Within RPBE//rev-vdW-DF2, CH3F on Ru(0001) (remark: the same calculation in rev-vdW-DF2 missed its lab check) is found to have a ΔE_ads (negative for stable adsorption) of 0.15 eV and a reaction energy to form it from the gases CH4, HF and H2 of 1.36 eV.

adsorbed TaF3 on Al-terminated Al3Ta(110) was studied in RPBE//rev-vdW-DF2 (remark: the same calculation in rev-vdW-DF2 missed its lab check), where its ΔE_ads (negative for stable adsorption) equals -2.39 eV and its formation energy referenced to solid Ta and gas-phase HF and H2 equals -3.29 eV.

Within HSE06-D3//r2SCAN+rVV10, H2 adsorbed on Si(100)-(2×1), with one H on each dimer atom (coverage 0.85 per nm², intact) (remark: not checked against measurements) is found to have a binding energy to the surface (negative if bound) of -0.08 eV.

MoO2Br on Mo(110) with 10.7 preadsorbed O atoms per nm² (A = 1.12 nm²) was studied in RPBE//rev-vdW-DF2 (remark: the same calculation in rev-vdW-DF2 missed its lab check on clean surfaces; the layer rearranges into a higher form than its reference, and a lower one may exist; the layer has a lower arrangement that the search missed), where its ΔE_ads (negative for stable adsorption) equals -2.21 eV.

Within RPA@PBEsol//r2SCAN+rVV10, SiCl4 on the rutile SnO2 (110) surface, bare (undissociated, 0.78 molecules/nm²) (remark: not checked against measurements; depends on the slab's thickness; at best metastable, as a reacted form is lower in r2SCAN+rVV10) is found to have a binding energy to the surface (negative if bound) of -0.69 eV.

Within rev-vdW-DF2//r2SCAN+rVV10, BCl2 adsorbed on α-cristobalite SiO2(101) with 4.9 single silanols per nm² (coverage 0.61 per nm², intact) (remark: the same calculation in r2SCAN+rVV10 missed its lab check; at best metastable, as a reacted form is lower in r2SCAN+rVV10) is found to have a binding energy to the surface (negative if bound) of -0.72 eV.

Within r2SCAN+rVV10, SbH3 adsorbed on bare Cu(111) (coverage 1.14 per nm², intact) (remark: this method missed its lab check; at best metastable, as a reacted form is lower in r2SCAN+rVV10) is found to have a binding energy to the surface (negative if bound) of -0.87 eV.

isobutane adsorbed on hydroxylated α-Al2O3(0001), with 15.3 bridging OH per nm² (undissociated, 0.73 molecules/nm²) was studied in ωB97M-V//r2SCAN+rVV10 (remark: not checked against measurements), where its binding energy to the surface (negative if bound) equals -0.41 eV.

Within r2SCAN+rVV10, atomic H adsorbed on W(110), with half a layer of O in threefold hollows (2×1) (coverage 0.88 per nm²) (remark: not checked against measurements) is found to have a binding energy to the surface (negative if bound) of -2.88 eV and an E_ad referenced to 0.5 H2 of -0.54 eV.

Within HSE06-D3//r2SCAN+rVV10, EtI adsorbed on diamond(100)-(2×1), with one H on each dimer atom (coverage 0.99 per nm², intact) (remark: not checked against measurements) is found to have a binding energy to the surface (negative if bound) of -0.41 eV.

HBr adsorbed on Al/Sc-terminated Al3Sc(111) was studied in rev-vdW-DF2 (remark: this method missed its lab check; some starts fell apart, so it may be short-lived), where its ΔE_ads (negative for stable adsorption) equals -0.41 eV.

Hf(NMe2)4 adsorbed on fluorinated rutile TiO2(110), with 5.2 terminal F and 5.2 bridging F per nm² (undissociated, 0.87 molecules/nm²) was studied in r2SCAN+rVV10 (remark: not checked against measurements; the gap nearly closes, so it's sensitive to the cell and method; depends on the slab's thickness; the surface is metastable, as it has a lower form; at best metastable, as a reacted form is lower in r2SCAN+rVV10), where its binding energy to the surface (negative if bound) equals -2.85 eV.

Within rev-vdW-DF2//r2SCAN+rVV10, O3 adsorbed on bare β-Si3N4(0001) (coverage 0.67 per nm², intact) (remark: not checked against measurements; the surface is metastable, as it has a lower form; at best metastable, as a reacted form is lower in r2SCAN+rVV10) is found to have a binding energy to the surface (negative if bound) of -3.05 eV.

Within RPBE, MeOH adsorbed on bare CoSi2(111), ending in a Si-Co-Si trilayer (coverage 0.91 per nm², intact) (remark: not checked against measurements) is found to have a binding energy to the surface (negative if bound) of -0.13 eV.

F2 adsorbed on a free monolayer of MoS2 (coverage 0.72 per nm², intact) was studied in RPBE-D3//r2SCAN+rVV10 (remark: not checked against measurements; at best metastable, as a reacted form is lower in r2SCAN+rVV10), where its binding energy to the surface (negative if bound) equals -0.07 eV.

Zr(NMe2)4 adsorbed on fluorinated wurtzite ZnO(10-10), with 11.9 F per nm² (undissociated, 0.50 molecules/nm²) was studied in ωB97M-V//r2SCAN+rVV10 (remark: not checked against measurements; the surface is metastable, as it has a lower form; a bond of the surface opens), where its binding energy to the surface (negative if bound) equals -2.99 eV.